HSE06 run on Hg₂SiGeS₂ in Pc (remark: doubtful: it includes the strain energy of another functional's geometry) finished: alloy formation enthalpy from the Pmn21 parent compounds HgGeS and HgSiS = -0.279 meV/atom